DFT results

Y3Ru2Al in P4/mmm by LDA => cell volume per atom 19.7 Å3/atom
SnIn2GeP4 in Fmm2 by r²SCAN => maximum first-shell Ge–neighbour separation r_max 2.365 Å
CdSe (cadmium selenide) in P42/mnm, No. 136, under biaxial strain of +4.5% in the (100) plane, other dimensions fixed by HSE06 => theoretical lowest direct bandgap 1.342 eV, mean in-plane stress σ_∥ (positive = tensile) 4.026 GPa [experiment: unstrained CdSe (P63mc): band gap 1.74 eV (300 K)]
Cr5Cu in P4/mmm by SevenNet-l3i5 (machine-learned potential) => heat of formation 0.11 eV atom⁻¹
Ag5Se2Cl in C2/m, No. 12, under biaxial strain of +2.4% in the (001) plane, other dimensions fixed by PBEsol (remark: doubtful: it relaxed to a cell whose proportions differ from the given one's by over 8%) => conduction-band effective mass 0.21 m_0
CuGaSi2O6 in R3, No. 146, under biaxial strain of -1% in the (0001) plane by HSE06 => theoretical band-gap energy 2.49 eV
GeHfO3 in Pm-3m, No. 221 by mBJ => photon energy at which the absorption coefficient reaches 10 μm⁻¹ 3.301 eV, optical reflectance for 589 nm light 20.66 %, 589 nm refractive index 2.667, optical constant k at λ = 589 nm 0.000, 193 nm refractive index 1.506, optical constant k at λ = 193 nm 1.442
Ba2ScNbO6 (barium scandium niobium oxide) in Amm2, No. 38, under biaxial strain of -3% in the (010) plane by PBEsol => cell volume per atom 13.3 Å3/atom
Ta-Mo-Os compound Ta2MoOs in Fm-3m, No. 225, fixed Ta2MoFe cell by PBEsol => B_0 366 GPa
Bi3SbSe2Te4 in Pm, No. 6 by BEEF-vdW => median optical transition energy 2.162 eV
Ti-Pd-Pb compound TiPdPb in F-43m, No. 216 by SCAN+rVV10 => cell volume per atom 20.0 Å3/atom
Y3Co2In4 in P-6 by PET-OMat-S (machine-learned potential) => lowest zone-center optical phonon frequency (negative if imaginary) 81.31 cm-1